According to DFT (LDA), a rutile TiO<sub>2</sub> supercell (16 formula units) with 1 Zr substituting for Ti (stress-free, space group Fmmm, the ideal rutile cell's axes a ≤ b) (remark: the same calculation in PBEsol on the r2SCAN+rVV10 structure missed its lab check) has a high-frequency dielectric constant along a of 7.26, a b-axis optical permittivity of 7.26 and a cc component of the high-frequency dielectric tensor ε<sub>∞</sub> of 8.60.
At the PBEsol on r2SCAN+rVV10 geometries level, a rutile TiO<sub>2</sub> supercell (8 formula units) with 6 Ge substituting for Ti (a single stress-free quasirandom cell of Imm2 symmetry, ideal rutile axes ordered so that a ≤ b) (remark: this method missed its lab check) shows a high-frequency dielectric constant along a of 5.02, a b-axis optical permittivity of 5.02 and a cc component of the high-frequency dielectric tensor ε<sub>∞</sub> of 5.58.
According to PBEsol on r2SCAN+rVV10 geometries, rutile TiO2 ((110) film clamped to the lattice of SnO2, space group Ima2, the ideal rutile cell's axes a ≤ b) (remark: this method missed its lab check) has a high-frequency dielectric constant along a of 6.92, a b-axis optical permittivity of 6.92 and a cc component of the high-frequency dielectric tensor ε<sub>∞</sub> of 7.01.
According to DFT-PBEsol, a SrTiO<sub>3</sub>–SrSnO<sub>3</sub> perovskite superlattice with (111) orientation ((m, n) = (1, 1) cation planes, stress σ = 0, SG P21/c, pc axes a ≤ b ≤ c) (remark: the same calculation in PBEsol on the r2SCAN+rVV10 structure missed its lab check) has a high-frequency dielectric constant along a of 5.01, a b-axis optical permittivity of 5.03 and a cc component of the high-frequency dielectric tensor ε<sub>∞</sub> of 5.03.
According to DFT-PBEsol, RP Sr<sub>3</sub>Hf<sub>2</sub>O<sub>7</sub> ((001) film at +2% biaxial strain, space group Cmc21, the ideal Ruddlesden-Popper cell's axes a ≤ b) (remark: the same calculation in PBEsol on the r2SCAN+rVV10 structure missed its lab check) has a high-frequency dielectric constant along a of 4.21, a b-axis optical permittivity of 4.21 and a cc component of the high-frequency dielectric tensor ε<sub>∞</sub> of 4.16.
At the PBEsol on r2SCAN+rVV10 geometries level, rutile-structured TiO<sub>2</sub> with Ti-site co-substitution of 1 Al and 1 Ta per 8-f.u. supercell ((110) film with in-plane lattice fixed to RuO<sub>2</sub>, most favorable arrangement found, space group Cm, No. 8, a ≤ b in the ideal rutile frame) (remark: this method missed its lab check; for one orientation of the dopants) shows a high-frequency dielectric constant along a of 6.57, a b-axis optical permittivity of 6.57 and a cc component of the high-frequency dielectric tensor ε<sub>∞</sub> of 7.35.
According to DFT-PBEsol, perovskite-type SrTiO<sub>3</sub> in which tin replaces 4 of the titanium atoms in 8 formula units (one SQS supercell, zero stress, Cc symmetry, a<sub>pc</sub> ≤ b<sub>pc</sub> ≤ c<sub>pc</sub>) (remark: the same calculation in PBEsol on the r2SCAN+rVV10 structure missed its lab check; its symmetry isn't settled) has a high-frequency dielectric constant along a of 5.02, a b-axis optical permittivity of 4.98 and a cc component of the high-frequency dielectric tensor ε<sub>∞</sub> of 4.98.
At the PBEsol on r2SCAN+rVV10 geometries level, perovskite-type SrTiO<sub>3</sub> in which zirconium replaces 1 of the titanium atoms in 4 formula units (epitaxial (001) film, +1% in-plane biaxial strain, P1 symmetry, axes a<sub>pc</sub> ≤ b<sub>pc</sub>) (remark: this method missed its lab check; for one orientation of the dopants) shows a high-frequency dielectric constant along a of 5.47, a b-axis optical permittivity of 5.47 and a cc component of the high-frequency dielectric tensor ε<sub>∞</sub> of 5.53.
According to DFT (LDA), the perovskite compound SrSnO<sub>3</sub> ((110) epitaxial film at a biaxial misfit strain of 0%, P-1 phase, pseudocubic axes chosen so that a ≤ b) (remark: the same calculation in PBEsol on the r2SCAN+rVV10 structure missed its lab check; functionals give different space groups) has a high-frequency dielectric constant along a of 4.35, a b-axis optical permittivity of 4.37 and a cc component of the high-frequency dielectric tensor ε<sub>∞</sub> of 4.37.
At the PBEsol on r2SCAN+rVV10 geometries level, the perovskite compound SrZrO<sub>3</sub> (film orientation (001), biaxial strain +2%, space group Pnma (No. 62), pseudocubic frame with a ≤ b) (remark: this method missed its lab check) shows a high-frequency dielectric constant along a of 4.69, a b-axis optical permittivity of 4.69 and a cc component of the high-frequency dielectric tensor ε<sub>∞</sub> of 4.64.
According to DFT (LDA), rutile TiO2 ((001) film at -0.5% biaxial strain, space group P42/mnm, the ideal rutile cell's axes a ≤ b) (remark: the same calculation in PBEsol on the r2SCAN+rVV10 structure missed its lab check) has a high-frequency dielectric constant along a of 7.49, a b-axis optical permittivity of 7.49 and a cc component of the high-frequency dielectric tensor ε<sub>∞</sub> of 8.84.
At the DFT-PBEsol level, anatase TiO2 with 4 Ga for Ti and 4 Sb for Ti in 8 formula units (lowest arrangement found, stress-free, space group P2/c, the ideal anatase cell's axes a ≤ b) (remark: the same calculation in PBEsol on the r2SCAN+rVV10 structure missed its lab check) shows a high-frequency dielectric constant along a of 4.20, a b-axis optical permittivity of 4.20 and a cc component of the high-frequency dielectric tensor ε<sub>∞</sub> of 4.24.
At the DFT-PBEsol level, NaCl-type MgO with 8 Ca substituted for Mg per 16 formula units (stress-free P1 structure, one SQS configuration, axes of the pseudocubic cell with a ≤ b ≤ c) (remark: the same calculation in PBEsol on the r2SCAN+rVV10 structure missed its lab check) shows a high-frequency dielectric constant along a of 3.65, a b-axis optical permittivity of 3.66 and a cc component of the high-frequency dielectric tensor ε<sub>∞</sub> of 3.66.
According to PBEsol on r2SCAN+rVV10 geometries, perovskite SrTiO3 with 4 Ba for Sr in 8 formula units (one quasi-random cell, (001) film at -3% biaxial strain, space group P42mc, pseudocubic axes a ≤ b) (remark: this method missed its lab check; for one orientation of the dopants) has a high-frequency dielectric constant along a of 6.10, a b-axis optical permittivity of 6.10 and a cc component of the high-frequency dielectric tensor ε<sub>∞</sub> of 5.18.
At the DFT-PBEsol level, Ruddlesden-Popper Sr<sub>3</sub>Ti<sub>2</sub>O<sub>7</sub> with 1 Sr replaced by K and 1 Ti replaced by Ta per 2 formula units (lowest arrangement found, stress-free, space group Amm2, the ideal Ruddlesden-Popper cell's axes a ≤ b) (remark: the same calculation in PBEsol on the r2SCAN+rVV10 structure missed its lab check; its symmetry isn't settled) shows a high-frequency dielectric constant along a of 5.21, a b-axis optical permittivity of 5.21 and a cc component of the high-frequency dielectric tensor ε<sub>∞</sub> of 4.86.
At the DFT (LDA) level, an anatase TiO<sub>2</sub> supercell of 8 formula units with 2 Ti replaced by Al and 1 O vacancy (lowest arrangement found, (101) film at 0% biaxial strain, space group P-1, the ideal anatase cell's axes) (remark: the same calculation in PBEsol on the r2SCAN+rVV10 structure missed its lab check; the anatase cell is partly reconstructed; for one orientation of the dopants; its symmetry isn't settled) shows a high-frequency dielectric constant along a of 5.54, a b-axis optical permittivity of 5.61 and a cc component of the high-frequency dielectric tensor ε<sub>∞</sub> of 5.64.